With PBEsol on HSE06 geometries, we obtain for a N–Zn defect pair (NO–ZnIn) in bixbyite indium oxide (Ia-3) (charge +2, spin 1, on the In site with 6 O at a mean 2.19 Å, about C1 symmetry, nucleus: In with 5 O at 2.09 to 2.19 Å, 3.4 Å from the atom with the most spin) (remark: the isotropic part lacks core polarization) an isotropic ¹¹⁵In hyperfine coupling a of 11.9 MHz and an axial ¹¹⁵In hyperfine coupling b (A∥ = a + 2b) of 3.37 MHz.